Calculated properties

formula  space group  method  result
Sc3SeS2  Cmcm  HSE06  density of states within about 0.4 eV of the Fermi level 0.429 states/eV per atom; highest zone-centre vibration of the computed cell 307.5 cm⁻¹; energy of mixing from ScS and ScSe in the P63/mmc structure 10.18 meV/atom
Y2ScRh3Ni3In3  Imm2  r²SCAN+rVV10  density of states within about 0.4 eV of the Fermi level 0.626 states/eV per atom